Computed values

DFT-HSE06 gives Sr substituting for K (next to 3 Bi and 6 K) in RbK2Bi (P-6m2) (1 in 12) (remark: doubtful: it includes the strain energy of another functional's geometry) a substitution energy of -0.2 eV. optB88-vdW gives zinc at the cobalt position in LaRh$_2$CoB (P2/m, monoclinic) (1 out of 6) a density of states within about 0.4 eV of the Fermi level of 0.557 states/eV per atom, a spin polarisation near the Fermi level of -26.75 %, a net spin moment of the cell of 1.562 μB and a largest spin moment on one atom of 0.420 μB. BEEF-vdW gives the HfTiGe(10$\bar{1}$0) surface (P$\bar{6}$2m, hexagonal) (film 12.1 angstroms in thickness) a density of states within about 0.2 eV of the Fermi level of 0.964 states/eV per atom. DFT-PBEsol predicts that a (010)-oriented slab of MnFe$_6$Al$_5$ (thickness ≈ 12 Å, indexed as {110} in the underlying cubic cell) has a magnetic moment of 0.6 μB per atom. DFT-PBEsol gives NbGa (I41/amd) a bulk modulus of 171 GPa. r2SCAN+rVV10 predicts that phosphorus at the oxygen position (next to 2 Ta) in Ba$_2$TaRuO$_6$ (P4/mmm, tetragonal) (1 out of 24) has a substitution energy of 8.4 eV. AM05 gives barium at the rubidium position (site 1 of 2) in hexagonal Rb$_2$GeF$_6$ (P6$_3$mc, hexagonal) (1 out of 8) a net spin moment of the cell of 0.919 μB and a largest spin moment on one atom of 0.369 μB. DFT-r2SCAN gives sulfur at the nitrogen position (site 7 of 7) in Zr$_4$V$_3$N$_7$ (R3m, rhombohedral) (4.76% S doping) (remark: doubtful) a lattice constant c of 52.89 Å and a mean distance from the doped site to its 6 nearest neighbours of 2.515 Å. DFT-HSE06 gives a (0001)-oriented slab of Au$_2$In$_3$ (t ≈ 13 Å, outermost In atoms replaced with Sn) a density of states within about 0.2 eV of the Fermi level of 0.389 states/eV per atom. MS-PBEl gives the (001) surface of KAlS2 (C2/c) (5.1 Å film) (remark: doubtful: the cells may differ in a second way, such as a distortion that only some of them made, so their differences needn't come from the stated change) an ionization energy of 5.1 eV. mBEEF predicts that germanium at the sulfur position (site 3 of 3) in hexagonal Ga$_2$S$_3$ (P6$_1$, hexagonal) (1 out of 18) (remark: doubtful: it includes the strain energy of another functional's geometry) has a substitution energy of 2.3 eV. SOGGA predicts that HfTi$_4$S$_{10}$ (P$\bar{3}$m1, trigonal) has a theoretical gap between filled and empty levels of 0.025 eV.